Calculated properties

- AlCu2La2 (space group C2/c, monoclinic), neutral Al monovacancy, aluminum-rich environment: r2SCAN meta-GGA (remark: ends as Cu on Al's site beside a vacancy of Cu) formation energy before relaxation 2.33 eV, change in net magnetic moment 0.0 Bohr magnetons
- CuGa2O10Se3 (space group Pmna, orthorhombic), neutral O monovacancy, O-rich chemical potentials, position 8i, (x, y, z) = (0.21, 0.18, 0.11): r2SCAN meta-GGA formation energy before relaxation 2.70 eV, change in net magnetic moment 0.0 Bohr magnetons
- orthorhombic MoBi2O6, neutral Bi monovacancy, Wyckoff 4a, (x, y, z) = (0.03, 0.08, 0.01), Bi-rich chemical potentials: r2SCAN meta-GGA formation energy before relaxation 8.96 eV, change in net magnetic moment 1 Bohr magnetons
- ZnSrO2 (space group Pnma, orthorhombic), neutral Sr monovacancy, strontium-rich environment: r2SCAN meta-GGA formation energy before relaxation 9.46 eV, change in net magnetic moment 0.2 Bohr magnetons
- cubic perovskite FeBaO3, neutral O monovacancy, oxygen-rich environment: r²SCAN+U formation energy before relaxation 1.71 eV, change in net magnetic moment 1.7 Bohr magnetons
- alpha-Ta5Si3 (space group I4/mcm, tetragonal), neutral Si monovacancy, Wyck. 8h, x/a = 0.37, y/b = 0.87, z/c = 0, Si-rich chemical potentials: r2SCAN meta-GGA formation energy before relaxation 2.57 eV, change in net magnetic moment 0.0 Bohr magnetons
- GaGeTe (space group R-3m, rhombohedral), neutral Ga monovacancy, gallium-rich environment: r²SCAN+rVV10 formation energy before relaxation 2.22 eV
- Ir4Ca3Si4 (space group I-43m, cubic), neutral Ca monovacancy, calcium-rich environment: r2SCAN meta-GGA formation energy before relaxation 3.20 eV, change in net magnetic moment 0.0 Bohr magnetons